Relaxed structures from a DFT study of the gas-phase protolysis WOCl4 + CH3CH2OH → WO(CH3CH2O)Cl3 + HCl

They can include metastable forms and fragments. Learned potentials proposed many of the starting structures.

A free molecule (2 C, 3 Cl, 5 H, 2 O and 1 W atoms, singlet), relaxed in ωB97X-D3(BJ):
13
pbc="F F F"
W 0.488 1.322 1.146
C -0.598 -1.483 -0.625
H 0.039 -2.118 0.008
H -1.101 -2.12 -1.368
H -1.379 -1.025 0.004
C 0.22 -0.419 -1.333
H 0.996 -0.856 -1.979
H -0.421 0.239 -1.946
O 0.89 0.437 -0.411
Cl -0.821 1.761 2.984
Cl -1.29 2.207 -0.05
Cl 1.318 -0.452 2.354
O 1.659 2.507 1.215

The reactants' complex (2 C, 4 Cl, 6 H, 2 O and 1 W atoms, singlet), relaxed in ωB97X-D3(BJ):
15
pbc="F F F"
W -0.179 -0.027 2.293
Cl 2.066 0.048 1.831
Cl -2.476 -0.009 1.978
Cl -0.238 2.267 2.265
Cl -0.194 -2.24 1.643
O -0.131 -0.262 3.939
C 0.343 0.328 -2.392
H 0.813 -0.282 -3.179
H 0.937 1.244 -2.257
H -0.663 0.61 -2.745
C 0.274 -0.465 -1.103
H -0.312 -1.391 -1.213
H 1.273 -0.736 -0.739
O -0.305 0.33 -0.043
H -1.208 0.585 -0.278
